Simulation summary

r²SCAN ΔSCF on r²SCAN+rVV10 geometries predicts that a surface Ge atom (bonded to 3 Ge, and to Br of the adsorbate; 0.5 Å below the adsorbate-free surface's top heavy atom) beside reacted HBr (split into Br (on Ge) and H (on Ge)) on unpassivated germanium (100) in the p(2×2) tilted-dimer structure (coverage 0.78 per nm²) (remark: its lab check passed, but had no case like this; a 3p hole stands in for the 3d one; other products may be lower) has a core-level Ge 3d5/2 binding energy (from the vacuum level of the adsorbate-free surface, calibrated to one measured line) of 34.17 eV, a core-level Ge 3d5/2 binding-energy shift (relative to the substrate's own line) of 0.37 eV, an initial-state part of the Ge 3d5/2 shift (relative to the substrate's own line) of 0.23 eV and a final-state (screening) part of the Ge 3d5/2 shift (relative to the substrate's own line) of 0.14 eV.